GaIn3Te4 (space group I422) by DFT (LDA) (remark: doubtful: the cell and its end members may not have kept one structure) -> ΔH_mix relative to InTe (I4/mcm) and GaTe (I4/mcm) 25.70 meV/atom